DFT results

compound & symmetry & method & result \\
\hline
V$_4$Fe$_3$Ru & No. 123 & r2SCAN & formation energy -0.11 eV/atom \\
LiMnPuO$_6$ & No. 163 & r2SCAN & electron mass (in the ab plane) 5.9 m_e; electron mass (along c) 19 m_e \\
LaMg6Cu2 & P4/mmm & r2SCAN & width of hyperbolic range 0.00 eV; mean interband ε2 from 800 to 2500 nm 40 \\
La8PdAl2 & C2/m & r2SCAN & width of hyperbolic range 0.00 eV; mean interband ε2 from 800 to 2500 nm 51 \\